1. a shorted capacitor of polar (Pca21) Hf0.5Zr0.5O2 (001) on Ti-ended TiN(111) and under Ta-ended TaN(111), 8 cation planes thick, ordered alloy, rock-salt TiN and rock-salt TaN strained to fit the film, abrupt single-domain model, polarization counted from cubic fluorite, polarized toward the top interface, at the interface that the polarization points toward: r2SCAN+rVV10 (remark: not checked against measurements) areal density of contacts from the film's O to the electrode's Ta 10.1 per nm², shortest length of contacts from the film's O to the electrode's Ta 2.00 Å, mean length of contacts from the film's O to the electrode's Ta 2.13 Å, areal density of contacts from the film's Zr to the electrode's Ta 15.1 per nm², shortest length of contacts from the film's Zr to the electrode's Ta 2.89 Å, mean length of contacts from the film's Zr to the electrode's Ta 3.31 Å